1. bare GaAs(110), etch step *AsH + HCl(g) → Cl (on 1 Ga) + *AsH-H (HCl splitting its H-Cl bond; once the site has reacted with 1 HCl), 1.35 nm² cell: r2SCAN+rVV10 interatomic distance between the newly bonded As and H atoms in the product 1.52 Å